Bi3SbO7 (P-1), neutral O vacancy, site 2i at 0.27 0.05 0.94, O-rich by DFT (r2SCAN) → unrelaxed formation energy 3.71 eV, change of net moment 0.0 μB
InGaAs2 (I-42d), neutral As vacancy, As-rich by r2SCAN+rVV10 → unrelaxed formation energy 3.38 eV